At the r2SCAN+U level, CoTiO₃F [Cc] shows a calculated E_gap of 1.57 eV.
According to r2SCAN+rVV10, AgBiTe₂ [Fd3̄m] (no spin) has a calculated E_gap of 0.11 eV. In experiments on AgBiTe2 (rocksalt (B1), Fm-3m), the band gap is 0.3 eV.